Calculations on Li13Co6FeO20 in Cm with r²SCAN+U (remark: the magnetic order is undecided) yield a magnetic moment of 0.00 μB/atom.

Calculations on Tl2CdI2Cl2 in I4/mmm with r2SCAN meta-GGA yield a shear modulus of 9 GPa and a tensile modulus of 24 GPa.

Calculations on strontium chromium oxide (SrCr3O4) in Pm-3n with r²SCAN+U yield a calculated direct gap E_g^dir of 1.85 eV.

With r²SCAN+U, we obtain for NiSO4·H2O in C2/c a current spin polarization along the optimal direction of 0.0 %, a maximal altermagnetic spin-splitting energy of 0.00 eV, a mean altermagnetic band splitting of 0.000 eV and an energy of the lowest non-altermagnetic order relative to the lowest altermagnetic order of -1.5 meV per magnetic atom.

Calculations on lanthanum copper gold selenide (La2CuAuSe4) in P21212 with r²SCAN+rVV10 yield a calculated density of 7.32 g cm⁻³, a formation energy ΔE_cp relative to the most competing phases of 39 meV per atom and an E_coh of 4.91 eV/atom.

With r2SCAN meta-GGA, we obtain for thorium tin oxide (ThSn2O4) in I4/mmm a Sn s-orbital contribution to the top of the valence band of 44 %.

Calculations on Fe4O5 in P1 with r²SCAN+U yield a calculated energy band gap of 0.00 eV.

Calculations on potassium iron fluoride (KFe2F6) in Imm2 with r²SCAN+U yield a calculated direct gap E_g^dir of 2.99 eV.

Calculations on the Na-Li-Hg compound Na2LiHg in F-43m with r2SCAN meta-GGA yield a volume per atom of 23.9 Å³ per atom.

With r²SCANh, we obtain for chalcopyrite MgGeAs2 a calculated direct gap E_g^dir of 1.72 eV, a calculated density of 4.19 g cm⁻³ and a formation energy ΔE_cp relative to the most competing phases of 5 meV per atom.

Calculations on cesium lithium gadolinium iodide (Cs2LiGdI6) in R-3m with DFT (PBE) yield a magnetic moment of 0.70 μB/atom.

Measurements on LaB3O6 (C2/c) find a density of 4.219 g/cm³ (single crystal, calculated from X-ray cell). Calculations on LaB3O6 in C2 with HSE06 hybrid DFT yield a calculated direct gap E_g^dir of 7.11 eV, a calculated density of 3.94 g cm⁻³ and a formation energy ΔE_cp relative to the most competing phases of 40 meV per atom.

With r²SCAN+rVV10, we obtain for Sr2OF2 in Pnma a ΔE_f of -3.67 eV/atom.

Calculations on MgSiN2 in Pmc21 with HSE06 hybrid DFT yield a volume per atom of 10.5 Å³ per atom.

With r2SCAN meta-GGA, we obtain for molybdenum manganese phosphide (MoMnP) in Pnma a ΔE_f of -0.50 eV/atom.

Experimentally, BaWO4 (I41/a) has a bulk modulus of 57 GPa. Calculations on barium tungsten oxide (BaWO4) in I-42m with r2SCAN meta-GGA yield a compression modulus of 45 GPa.